* O at the asymmetric 35.4° grain boundary (1 -4 1)/(-11 -4 5) (Σ27) in L12 Al3Sc, lowest arrangement found, 1.88 solute atoms per nm²: r²SCAN minimum O-Al internuclear distance 1.76 Å, avg. Voronoi volume (O solutes) 12.4 Å^3
* NiAl [Pm-3m], interstitial O, another low site, O next to 3 Al and 2 Ni, 1.47 Å from the nearest ideal Ni site: r²SCAN shortest oxygen-aluminum distance 1.82 Å, shortest oxygen-nickel distance 1.89 Å
* Al [Fm-3m, No. 225], W_Al-O_i pair, 108-site supercell, 5.23 Å apart, sharing no host neighbours, O beside 4 Al: r²SCAN shortest oxygen-aluminum distance 1.85 Å
* CuAl2 [I4/mcm, No. 140], Mo_Al-O_i pair, θ phase structure, 96-site supercell, 2.24 Å apart, sharing no host neighbours, O beside 3 Al: r²SCAN shortest oxygen-aluminum distance 1.85 Å